RuGa2Al6 in P31m, neutral Ru-on-Al antisite (13-fold site), 27-atom cell, from the pure elements / TPSS (remark: doubtful: it includes the strain energy of another functional's geometry) / defect formation energy: -0.06 eV
ordered Ga0.25Al0.75P0.25As0.75 in P3m1, neutral Al vacancy (next to 4 As), 32-atom cell, from the pure elements / r2SCAN (remark: doubtful) / defect formation energy: 4.16 eV
Ta2Nb2Mn in I4/mmm, neutral Ta vacancy, 25-atom cell, from the pure elements / optB88-vdW (remark: doubtful: it includes the strain energy of another functional's geometry) / defect formation energy: 3.73 eV
Ti3Au4 in I4/mmm, neutral Au vacancy (10-fold site), 35-atom cell, Au-rich / MACE-MPA-0 (machine-learned potential) / defect formation energy: 1.33 eV
Ti3Nb2Ge3 in P63/mcm, neutral antisite Nb on the Ge sublattice, 32-atom cell, from the pure elements / PET-MAD-S 1.6 (machine-learned potential) / defect formation energy: 3.03 eV
ordered In0.5Ga0.5Se0.75Te0.25 in Cm, neutral antisite Se on the Te sublattice, 48-atom cell, from the pure elements / rVV10 / defect formation energy: -0.43 eV
Rb2ZnGe in Cmcm, neutral Ge vacancy, 32-atom cell, from the pure elements / PET-OMat-S (machine-learned potential) / defect formation energy: 1.55 eV
Mg2CoWO6 in R3, neutral Li in an interstitial position, 40-atom cell, from the pure elements / OFR2 (remark: doubtful: it includes the strain energy of another functional's geometry) / defect formation energy: -0.73 eV
Ba2NiO4 in I4/mmm, neutral O vacancy (next to 1 Ni), 35-atom cell, from the pure elements / PBEsol / defect formation energy: 0.73 eV
KBiSSe in R3m, neutral S-on-Se antisite, 28-atom cell, from the pure elements / PET-OMat-S (machine-learned potential) / defect formation energy: 0.01 eV
CaY2HfP4 in P2/m, neutral Ca vacancy, 32-atom cell, from the pure elements / PBEsol / defect formation energy: 5.20 eV
In8As7Sb in I-42m, neutral Sb-on-As antisite (site 2 of 3), 32-atom cell, from the pure elements / r2SCAN / defect formation energy: 0.45 eV
Ti4ZnN2 in Cmcm, neutral antisite Zn on the Ti sublattice (14-fold site), 42-atom cell, from the pure elements / r2SCAN / defect formation energy: 2.09 eV
Ti8C3N4 in C2/m, neutral N vacancy (site 2 of 3), 30-atom cell, from the pure elements / optB88-vdW (remark: doubtful: it includes the strain energy of another functional's geometry) / defect formation energy: 5.50 eV
Na2AuSn3 in P63/mmc, neutral Sn-on-Au antisite, 24-atom cell, from the pure elements / r²SCAN+SOC (remark: doubtful: it includes the strain energy of another functional's geometry) / defect formation energy: 1.38 eV
Hf8C5N3 in R-3m, neutral C vacancy (site 2 of 3), 32-atom cell, from the pure elements / HSE06 (remark: doubtful: it includes the strain energy of another functional's geometry) / defect formation energy: 1.96 eV
Ti3Ta2NbRu6 in P4mm, neutral Ru-on-Ti antisite (site 3 of 3), 24-atom cell, from the pure elements / r²SCAN+rVV10 (remark: doubtful: it includes the strain energy of another functional's geometry) / defect formation energy: 2.51 eV
YSc2RhAl3Si2 in Amm2, neutral antisite Al on the Y sublattice, 36-atom cell, from the pure elements / HSE06 (remark: doubtful: it includes the strain energy of another functional's geometry) / defect formation energy: 2.51 eV
Au6Ag2Ge in Cmmm, neutral antisite Au on the Ag sublattice, 27-atom cell, from the pure elements / HSE06 (remark: doubtful: it includes the strain energy of another functional's geometry) / defect formation energy: -0.03 eV
Y4FeGa12 in Im-3m, neutral Ga vacancy (5-fold site), 34-atom cell, from the pure elements / r2SCAN (remark: doubtful) / defect formation energy: 1.51 eV
Pb2CdSSe2 in I4mm, neutral native Pb interstitial, 30-atom cell, from the pure elements / LDA (remark: doubtful: it includes the strain energy of another functional's geometry) / defect formation energy: 1.96 eV
NbPtGe in P21/m, neutral Pt vacancy (next to 4 Ge), 36-atom cell, from the pure elements / optB88-vdW (remark: doubtful: it includes the strain energy of another functional's geometry) / defect formation energy: 0.40 eV
RuCl2Br in Cc, neutral Ru vacancy, 32-atom cell, from the pure elements / r²SCAN+D3(BJ) / defect formation energy: 2.18 eV
ordered PbSe0.75Te0.25 in Cmmm, neutral native Pb interstitial, 32-atom cell, from the pure elements / r2SCAN / defect formation energy: 2.40 eV